With r²SCAN, we obtain for an added Al atom (bonded to 5 O at 1.84 to 2.02 Å and 1 N at 2.04 Å; 2.0 Å into the amorphous Al2O3 from the electrode's outer plane) at Al on Ti's site (2.0 Å into the amorphous Al2O3 from the electrode's outer plane) in a stack of amorphous Al2O3 between TiN(001) electrodes with 5.2 more O per nm² (remark: one small model of the interface; the stack has a lower, rebuilt form; includes a wider rearrangement of the stack; atoms move off their sites) a topological (Bader) charge of Al in the ground state of 2.59 e and an increase in electron population on the core-hole atom from states within about 1 eV of the Fermi energy of 0.00.